First-principles data

We ran r2SCAN+rVV10 on ordered Mg0.5Hg0.5Se (space group P3m1) and found that its electrons per atom (filled shells, Hg 5d) is 10, its band centre from the valence band top (filled shells, Hg 5d) is -6.44 eV, its electrons per atom (filled shells, Se 4p) is 5.2 and its band centre from the valence band top (filled shells, Se 4p) is -2.09 eV.

When Rb2N2Se (space group C2/c) is calculated with r2SCAN+rVV10, the electron effective mass is 1.50 m_e.

We ran DFT-r2SCAN on Fr2TlGaF6 (space group Fm-3m) and found that its electrons per atom (filled shells, Tl 6s) is 1.9, its band centre from the valence band top (filled shells, Tl 6s) is -1.93 eV, its electrons per atom (filled shells, Tl 6p) is 0.5, its band centre from the valence band top (filled shells, Tl 6p) is -3.74 eV, its electrons per atom (filled shells, Ga 4s) is 0.4 and its band centre from the valence band top (filled shells, Ga 4s) is -5.72 eV.

We ran r2SCAN+rVV10 shifted to the HSE06 gap on CaGa2Br4 (space group C2/m) and found that its onset of direct absorption at 1 per μm is 2.88 eV, its theoretical onset above band gap is 0.01 eV, its onset of direct absorption at 10 per μm is 3.16 eV, its direct absorption at 589 nm is 0.00 per μm and its efficiency of an ideal solar cell 0.5 μm thick by direct absorption is 6.0 %.